| formula | space group | case | theory | remark | result |
|---|---|---|---|---|---|
| Ru | Fm3̄m | relaxed [111] tensile loading at a fixed hydrostatic pressure of 4 GPa, with the pressurized crystal as the stress and strain reference | RPBE | not checked against measurements; in r2SCAN an instability sets in before the peak | ideal tensile strength (first maximum of the true stress) 49.5 GPa; engineering tensile strain at peak stress 20 % |
| Hf₂Si₂O₅N₂ in the amorphous state | - | reaction Si-N + HCl → Si-Cl + H-N of one molecule with one Si-N bond, single site selected for low ETS, d(Si–N) = 1.7 Å, attacked Si bonded to 3 O + 1 N, leaving N to 2 Si + 2 Hf at θ = 88°, 121°, 142° from this bond | r2SCAN+rVV10 | a learned potential made the glass; the highest of 2 saddles; the attacked bond doesn't fully break | ZPE correction to the TS energy (relative to the gas-phase molecule and the empty glass) 0.00 eV |
| dissociation of adsorbed Si₃H₈ into adsorbed SiH₃SiH₂SiH₂ and H on Br-covered, Si-terminated tetragonal WSi₂(112) (6.4 Br nm⁻²) | - | supercell area of 1.24 nm² | r2SCAN+rVV10//rev-vdW-DF2 | the same calculation in rev-vdW-DF2 missed its lab check on clean surfaces' barriers; the layer has a lower arrangement that the search missed; the surface itself rearranges; the layer rearranges into a higher form than its reference, and a lower one may exist; the saddle is mainly another motion than the bond's breaking; it binds differently on the clean surface | transition-state energy relative to that on the clean surface, both referenced to the gas phase 0.89 eV |
| La₂O₃ in the amorphous state | - | reaction La-O + H2 → La-H + H-O of one molecule with one La-O bond, for one 2.44 Å bond chosen for a low-energy transition state, attacked La bonded to 6 O, leaving O bonded to 4 La at 90°, 119° and 137° to that bond | r2SCAN+rVV10 | a learned potential made the glass | zero-point vibrational energy correction for the pre-reactive complex with respect to the separated molecule and glass 0.17 eV |
| fluorinated monoclinic HfO₂ (001) surface with 7.6 F in bridging sites per nm², after 5.7 HF per nm² adsorbed | - | removal of one surface atom as H2O(g), 1.05 nm² supercell | r2SCAN+rVV10 | not checked against measurements; a rebuilt layer, which a real surface needn't reach; an upper bound; the starting surface has a lower form | lowest-energy removal cost among the sites examined, any ligands taken off the surface 1.20 eV |
| reaction Hf(CH3)Cp2* → Hf(CH3)(Cp)* + (Cp)* on Si-terminated HfSi(210) (axes b < c < a) | - | - | RPBE//rev-vdW-DF2 | this method puts whole depositions too far uphill | ΔrE for separately adsorbed species -0.83 eV |
| hydroxylated α-Al₂O₃ substrate, (0001) face, bridging OH site density 15.3 nm⁻² | - | reaction O-H* + Co(iPr-amd)2 → O-Co(iPr-amd)* + HiPr-amd (first ligand exchange; iPr-amd = N,N'-diisopropylacetamidinato), 1.37 nm² supercell | RPBE//r2SCAN+rVV10 | r2SCAN+rVV10 missed its lab check on barriers; crowded by its periodic images | activation energy from the adsorbed state 1.17 eV; ΔETS with reactants at infinite separation as reference 3.10 eV; reverse activation barrier measured from the adsorbed final state 0.50 eV |
| w-Al₀.₆₇Sc₀.₃₃N(0001) capacitor (W(110) electrodes, shorted, V = 0) | - | 8 cation planes thick, ordered alloy with zigzag chains of the rarer cation, bcc W strained to fit the film, abrupt single-domain model, with 1/3 N added for each outermost cation at its top interface, polarized toward the top interface | HSE06 band edges on the r2SCAN+rVV10 line-up | this method missed its lab check | electron SBH at the interface on the tail side of the polarization vector 1.30 eV; φBn at the interface where P points from the film into the electrode 1.95 eV; hole Schottky barrier height with polarization pointing away from the interface 2.96 eV; hole SBH at the interface on the head side of the polarization vector 2.31 eV |
| gaseous SiF4(NMe3) | - | name: tetrafluoro(trimethylamine)silicon | G0W0@ωB97X-D3(BJ)//ωB97X-D3(BJ) | not checked against measurements | BE of occupied level 13 (levels counted from the highest, degeneracies grouped) 21.3 eV; BE of occupied level 14 (levels counted from the highest, degeneracies grouped) 24.1 eV; BE of occupied level 15 (levels counted from the highest, degeneracies grouped) 30.1 eV; BE of occupied level 16 (levels counted from the highest, degeneracies grouped) 36.0 eV; BE of occupied level 17 (levels counted from the highest, degeneracies grouped) 37.2 eV |
| the aqueous cleavage of the Si-O bond of Si(OSiH3)(OH)2-OH (a cluster model of SiO2) by water (helped by H3PO4) | - | 3 further explicit waters, etchant at 1 mol/L, associative path | ωB97M-V/C-PCM//B3LYP-D4 | this method missed its lab check; in ωB97M-V/SMD it lies below a neighboring minimum, so is no barrier from that side | free energy of TS1 (Si–O formation with H transfer) relative to the isolated reactants at 25 °C 67.4 kJ/mol; Gibbs free energy of TS2 (Si–O bond cleavage with 2 H transfers) relative to the separated reactants at 25 °C 85.9 kJ/mol |
| Ta(NtBu)(NEt2)3 adsorbed on Ge(100)-(2×1), with one H on each dimer atom | - | coverage 0.39 per nm², intact | RPBE-D3//r2SCAN+rVV10 | not checked against measurements | adsorbate binding energy Eb (more negative = stronger binding) -0.76 eV |
| wurtzite GaN | P6₃mc | fluorine substitutional on nitrogen, neutral, F relaxed off-center, resembling a vacancy-interstitial pair | r2SCAN + T-matrix | not checked against measurements; rough, as an atom is too loosely held to be harmonic | frequency of the lowest phonon-scattering resonance, sharp or broad, determined from scattering phase shifts 2.0 THz |